DFT results

Nb3 Ta2 W1 (Cmmm); DFT (PBEsol); bulk modulus 210 GPa
ordered Mo2.5W0.5Co (P-4m2); EAM (force field); bulk modulus 228 GPa
ordered Cd0.5Mg0.5S0.5Se0.5 (P-4m2); DFT (PBEsol); bulk modulus 54 GPa
Ir1 Ti3 (Fm-3m); DFT (PBEsol); bulk modulus 184 GPa
Nb1 Ni5 (P-62m); HSE06 hybrid DFT; bulk modulus 224 GPa
B5 N4 P1 (I-4); PET-OMat-S (machine-learned potential); bulk modulus 290 GPa
Ba1 In1 Sr2 (P4mm); DFT (PBEsol); bulk modulus 17 GPa
Cu2CdSiO4 (C2/m); PBE0; bulk modulus 150 GPa